Computed values

Rb2NbSeBr3Cl2 (space group Fmm2) by HSE06 (remark: doubtful: it includes the strain energy of another functional's geometry) -> mixing enthalpy with respect to I4mm Rb2NbSeCl5 and I4mm Rb2NbSeBr5 -2.296 meV atom⁻¹